Calculated properties

1. Na2PdH6 (Fm-3m, no. 225), +3% strain along the [001] axis, no transverse cell relaxation: r2SCAN+D3(BJ) (remark: without LO-TO splitting) highest-frequency Γ mode without LO–TO splitting 2007 cm-1
2. Na2TaBiO6 (R3), +1.6% biaxial strain in the (0001) plane: r2SCAN (remark: without LO-TO splitting) highest-frequency Γ mode without LO–TO splitting 812 cm-1